Formula; Space group; System; Theory; Cutoff frequency for 50% of the phonon heat transport [cm⁻¹]; Cutoff frequency for 90% of the phonon heat transport [cm⁻¹]
Cl2In2O5Ra3; I4/mmm; at 300 kelvin; r²SCAN; 40; 260
Mg2Cr3TiS8; R-3m; at 300 K; r²SCAN; 58; 142